According to r²SCAN, the TaMnPt2(102) surface [#139] has a work function of 4.09 eV.

According to r²SCAN, the Fe4Co5(109) surface [#139] has a work function of 4.90 eV.